Computed values

compound; symmetry; method; result; experiment
YIrGe2; Immm; r2SCAN; electronic density of states N(EF) with SO coupling 0.31 per eV per atom; -
filled skutterudite CaRu4As12; -; r2SCAN; bulk elastic modulus 133 GPa; -
Ni2Cu2Zn3; Cmmm; r2SCAN; "volume-normalized absorption cross section of a small nanosphere in water (400–700 nm) 21 μm²/μm³; volume-normalized absorption cross section of a small nanosphere in water (700–1350 nm) 4.7 μm²/μm³"; -
K2Cr2HAsO10; P32; r²SCAN shifted to the HSE06 gap; "static refractive index n(0) 1.80; ion-clamped dielectric constant 3.23; 589 nm refractive index 1.84; long-wavelength birefringence 0.049; birefringence at 589 nm 0.053; constringence 23"; -
C13H13NO3S; P-1; r²SCAN+rVV10; "magnitude of CQ(S) 6.52 MHz; position of the highest-frequency peak in the sulfur NQR spectrum 3.32 MHz"; -
Rb2USi4O12; P-1; r2SCAN; "closest Si–O contact distance 1.58 Å; closest U–O contact distance 1.82 Å; closest Rb–O contact distance 2.94 Å"; -
Ni2SiP; Pbca; r2SCAN; "average volume of nickel atoms by Bader partitioning 11.1 Å³; average volume of silicon atoms by Bader partitioning 11.7 Å³; average volume of phosphorus atoms by Bader partitioning 15.2 Å³"; -
CuAsSe2; Pnma; r²SCAN+rVV10; "conduction-band mass along the layers 0.26 m₀; DOS effective mass md* of the conduction band 1.3 m₀; effective conduction band density of states (300 K) 3.5e+19 cm^-3; energy distance from the lowest conduction band to the next 0.00 eV; mh* 0.62 m₀; in-plane effective mass of holes 0.47 m₀"; -
K2Zr(BO3)2; R-3m; r2SCAN; "elastic constant C11 249 GPa; elastic constant C12 70.3 GPa; elastic constant C13 34.3 GPa; elastic constant C33 70.6 GPa; elastic constant C44 15.8 GPa; elastic constant C14 -3.8 GPa"; -
SnSbF6; Fm-3m; r2SCAN; "Sn 5s partial density of states at the Fermi level per eV per Sn atom 0.91; Sn 5p partial density of states at the Fermi level per eV per Sn atom 0.017; Sb 5s partial density of states at the Fermi level per eV per Sb atom 0.061; Sb 5p partial density of states at the Fermi level per eV per Sb atom 0.24; F 2p partial density of states at the Fermi level per eV per F atom 0.082"; -
CsHgIrF6; P312; r2SCAN; "principal component of the electric field gradient at the cesium site -7.72 ×10²¹ V/m²; cesium electric field gradient (EFG) asymmetry parameter 0.00; magnitude of CQ(Cs) 0.640 MHz; position of the highest-frequency peak in the cesium NQR spectrum 0.137 MHz; principal component of the electric field gradient at the fluorine site 13.1 ×10²¹ V/m²; fluorine electric field gradient (EFG) asymmetry parameter 0.74"; -
NbPd6Te; P4/mmm; r2SCAN; "volume-normalized absorption cross section of a small nanosphere in water (400–700 nm) 11 μm²/μm³; volume-normalized absorption cross section of a small nanosphere in water (700–1350 nm) 3.9 μm²/μm³"; -
Zr2Tc; Cmcm; r2SCAN; "bare plasma frequency ωpl 4.72 eV; RMS Fermi velocity 5.03 ×10⁵ m/s; ρ0λ product 11.9 ×10⁻¹⁶ Ω m²; lowest free-carrier plasma energy 3.51 eV; ωp,max 5.22 eV; ρλ along the most favorable axis 9.60 ×10⁻¹⁶ Ω m²"; -
ScTaRh2Bi2; Pmn21; r2SCAN; "energy above hull (E_hull) 3 meV per atom; E_coh 5.17 eV per atom; mass per unit volume 11.1 g/cm^3; ΔHf (incl. SOC) -0.548 eV per atom"; -
K2YBiTe4; P2/m; HSE06; theoretical electronic band gap 2.22 eV; -
PbHfGeO5; C2/c; r2SCAN; "closest Ge–O contact distance 1.75 Å; closest Hf–O contact distance 2.02 Å; closest Pb–O contact distance 2.32 Å"; -
BaGdCuTe2Se; Cmcm; r²SCAN+rVV10; "energy above hull (E_hull) 0.0 meV per atom; E_coh 4.65 eV per atom; mass per unit volume 6.61 g/cm^3; ΔHf (incl. SOC) -1.588 eV per atom"; -
Li4NBr; R-3m; r2SCAN; effective hole mass parallel to the ab plane 0.99 m₀; -
TlNbF6; R-3; HSE06; theoretical electronic band gap 5.32 eV; -
elpasolite-type (NH4)2NaAlF6; -; r2SCAN; "modulus of rigidity (G) 18.4 GPa; E 48.7 GPa; Poisson's ratio ν 0.32; mass per unit volume 2.27 g/cm^3; bulk modulus (K) 46.0 GPa; Ranganathan–Ostoja-Starzewski anisotropy index 0.17"; -
CoInTaS3; P21/m; r2SCAN; "closest Co–S contact distance 2.25 Å; closest Ta–S contact distance 2.39 Å; closest In–S contact distance 2.96 Å"; -
Sc2Pd5Ge; Pbam; r2SCAN; "per-atom electron population of the occupied Sc(3d) states 1.7; DOS-weighted average of E − EF over occupied Sc 3d states -3.46 eV; per-atom electron population of the occupied Pd(4d) states 9.3; DOS-weighted average of E − EF over occupied Pd 4d states -3.80 eV; per-atom electron population of the occupied Ge(4s) states 1.5; DOS-weighted average of E − EF over occupied Ge 4s states -9.36 eV"; -
thallium(III) chloride; C2/m; r²SCAN+rVV10; "me* (13° from c*) 0.50 m₀; electron effective mass along a direction 13° from [100] 0.62 m₀; electron m* (∥ b) 0.63 m₀"; -
C8H6Cl4CuN4; P21/c; r²SCAN+rVV10; magnetic moment 0.00 μB/atom; -
IrTe6I3; R-3c; HSE06; theoretical electronic band gap 1.30 eV; -
C15H11BrO2S; P-1; r²SCAN+rVV10; "dE_g/dP -40.2 meV/GPa; theoretical hydrostatic deformation potential of the gap (dE_g/dlnV) 0.46 eV; bulk modulus (K) 11.4 GPa"; -
VF3; P21/c; r²SCAN+U shifted to the HSE06 gap; "refractive index n for 589 nm light polarised at 29° to the c axis 1.67; nb(589 nm) 1.67; RI at 589 nm (vibration direction 29° from a) 1.69"; VF3 (R-3c): refractive index = 1.536 (at 589 nm, in the basal plane)
C18H15NO4; P-1; r²SCAN+rVV10; formation energy -0.20 eV per atom; -
NiPd3; I4/mmm; r2SCAN; "ε″ (interband, 0.5 eV) 107; ε″ (interband, 0.75 eV) 65; ε″ (interband, 1 eV) 47; ε″ (interband, 1.25 eV) 37; ε″ (interband, 1.5 eV) 30; ε″ (interband, 2 eV) 17"; -
YFe3CoB; P6/mmm; r2SCAN; maximum ρλ over the transport axes 33.8 ×10⁻¹⁶ Ω m²; -
AuAlS2; R-3m; r²SCAN with spin–orbit coupling; "magnitude of the valence-band spin splitting 0.00 meV; coefficient α of the SOC-induced valence-band spin splitting 0.00 eV Å; spin splitting ΔCB 0.00 meV; spin-splitting strength α in the conduction band 0.00 eV Å"; -
LaRh6SiAs3; P-6m2; r2SCAN; "reflectance (λ = 450 nm) 53 %; reflectance (λ = 550 nm) 53 %; reflectance (λ = 633 nm) 52 %; reflectance (λ = 650 nm) 52 %"; -